DFT results

hybrid DFT (HSE06) run on SnHgSe [Cmme, orthorhombic] finished: bandgap calculated with spin–orbit coupling (SOC) = 0.00 eV
hybrid DFT (HSE06) run on PdLa2Sb2 [P6_3mc, hexagonal] finished: bandgap calculated with spin–orbit coupling (SOC) = 0.00 eV
DFT (r2SCAN) run on Cu5Pt6Pd [P2/m, monoclinic] finished: bandgap calculated with spin–orbit coupling (SOC) = 0.00 eV
DFT (r2SCAN) run on Ga4Fe2Hf3 [C2/m, monoclinic] finished: bandgap calculated with spin–orbit coupling (SOC) = 0.00 eV
DFT (r2SCAN) run on Ir3RhCa2 [R-3m, rhombohedral] finished: bandgap calculated with spin–orbit coupling (SOC) = 0.00 eV
DFT (r2SCAN) run on SrPtZnAl [R3m] finished: bandgap calculated with spin–orbit coupling (SOC) = 0.00 eV
DFT (r2SCAN) run on Hf3Mo3As2P [P-62m] finished: bandgap calculated with spin–orbit coupling (SOC) = 0.00 eV
DFT (r2SCAN) run on PtCuAu14 [Amm2] finished: bandgap calculated with spin–orbit coupling (SOC) = 0.00 eV
DFT (r2SCAN) run on AuNi4Y [F-43m, cubic] finished: bandgap calculated with spin–orbit coupling (SOC) = 0.00 eV
hybrid DFT (HSE06) run on Rh3TlNa4O8 [R-3m, rhombohedral] finished: bandgap calculated with spin–orbit coupling (SOC) = 2.94 eV
hybrid DFT (HSE06) run on AuAg2Sb [I4/mmm, tetragonal] finished: bandgap calculated with spin–orbit coupling (SOC) = 0.00 eV
DFT (r2SCAN) run on Ir3ZrSc2 [Cmmm, orthorhombic] finished: bandgap calculated with spin–orbit coupling (SOC) = 0.00 eV
hybrid DFT (HSE06) run on Y3SbSe2 [P-3m1, trigonal] finished: bandgap calculated with spin–orbit coupling (SOC) = 0.00 eV
DFT (r2SCAN) run on Mg4NiBi [Immm] finished: bandgap calculated with spin–orbit coupling (SOC) = 0.00 eV
DFT (r2SCAN) run on WFeB4 [P-6m2] finished: bandgap calculated with spin–orbit coupling (SOC) = 0.00 eV
DFT (r2SCAN) run on Ca2Ni4InSn3 [P-4m2] finished: bandgap calculated with spin–orbit coupling (SOC) = 0.00 eV
DFT (r2SCAN) run on Pt5FeAs [P4/mmm, tetragonal] finished: bandgap calculated with spin–orbit coupling (SOC) = 0.00 eV
r2SCAN+rVV10 run on Sc2K2Sb2O [I4/mmm, tetragonal] finished: bandgap calculated with spin–orbit coupling (SOC) = 0.11 eV
DFT (r2SCAN) run on Ba2AuGe3 [P-6m2] finished: bandgap calculated with spin–orbit coupling (SOC) = 0.00 eV
hybrid DFT (HSE06) run on Pd5MgTe [P4/mmm, tetragonal] finished: bandgap calculated with spin–orbit coupling (SOC) = 0.00 eV
DFT (r2SCAN) run on AuNb2TiN [P4/mmm, tetragonal] finished: bandgap calculated with spin–orbit coupling (SOC) = 0.00 eV
DFT (r2SCAN) run on SnCuPd2 [Pmma, orthorhombic] finished: bandgap calculated with spin–orbit coupling (SOC) = 0.00 eV
DFT (r2SCAN) run on Pd3Sn2Ge [P21/m] finished: bandgap calculated with spin–orbit coupling (SOC) = 0.00 eV
hybrid DFT (HSE06) run on Sn3AuAs [C2/m, monoclinic] finished: bandgap calculated with spin–orbit coupling (SOC) = 0.00 eV